First-principles data

[DFT (PBEsol)] Hf1 N4 Nb1 Zr2 (space group I-4m2): bulk modulus = 288 GPa
[DFT (PBE)] fcc Ir (space group Fm-3m): bulk modulus = 350 GPa [experimental value: bulk modulus 371 GPa (polycrystal, 298 K)]
[PET-OMat-S (machine-learned potential)] Al1 Ga1 In1 P3 (space group P3m1): bulk modulus = 71 GPa
[DFT (PBE)] Ag (space group Fm-3m): bulk modulus = 92 GPa [experimental value: bulk modulus 100 GPa (approximate value)]
[PET-OMAD-S (machine-learned potential)] hcp Zn (space group P63/mmc): bulk modulus = 80 GPa [experimental value: bulk modulus 72 GPa (hcp)]
[DFT (PBEsol)] Li1 Mg1 Pt1 Sn1 (space group F-43m): bulk modulus = 98 GPa
[DFT (r2SCAN)] Nb3 Ta2 (space group R-3m): bulk modulus = 187 GPa
[PET-OMAD-S (machine-learned potential)] N1 V1 W1 (space group P4/nmm): bulk modulus = 303 GPa
[DFT (PBE)] O3 Se1 Sr4 (space group Pm-3m): bulk modulus = 62 GPa
[MACE-MPA-0 (machine-learned potential)] Ir2N (space group Fm-3m) (remark: doubtful: the cell is unstable against strain in DFT): bulk modulus = 345 GPa
[PET-OMAD-S (machine-learned potential)] ZnCdS2 (space group P-4m2): bulk modulus = 67 GPa
[DFT (PBEsol)] wurtzite ZnSe (space group P63mc): bulk modulus = 65 GPa [experimental value: ZnSe (zincblende, F-43m): bulk modulus 62.4 GPa]
[PET-OMAD-S (machine-learned potential)] AuIn2 (space group Fm-3m), at 4 GPa: bulk modulus = 91 GPa
[DFT (PBEsol)] Al1 In2 N3 (space group P-3m1), -2.4% [0001] uniaxial strain: bulk modulus = 215 GPa
[DFT (PBEsol)] cadmoselite (CdSe): bulk modulus = 52 GPa [experimental value: bulk modulus 54 GPa (polycrystal, 298 K)]
[DFT (PBEsol)] Heusler TiRu₂Al (space group Fm-3m): bulk modulus = 229 GPa
[PET-OMAD-S (machine-learned potential)] CsCl-type YZn: bulk modulus = 59 GPa [experimental value: bulk modulus 62 GPa]
[PET-OMAD-S (machine-learned potential)] hexagonal close-packed Ru: bulk modulus = 326 GPa [experimental value: bulk modulus 320.8 GPa (300 K)]
[DFT (PBEsol)] HfWCN (space group P3m1): bulk modulus = 311 GPa
[rev-vdW-DF2] graphite (C) (space group P6₃/mmc), -0.5% (0001) biaxial strain: bulk modulus = 168 GPa [experimental value: unstrained C (graphite, P63/mmc): bulk modulus 36 GPa]
[PET-OMAD-S (machine-learned potential)] Al5 Ti2 W1 (space group P4/mmm): bulk modulus = 124 GPa
[PET-MAD-S 1.6 (machine-learned potential)] C1 Hf1 Ta1 (space group P3m1) (remark: doubtful: the cell is unstable against strain in DFT): bulk modulus = 191 GPa
[DFT (PBEsol)] C1 Ca1 N2 (space group C2/m): bulk modulus = 75 GPa
[PET-OMAD-S (machine-learned potential)] I4 K3 Li1 (space group Pm-3m): bulk modulus = 14 GPa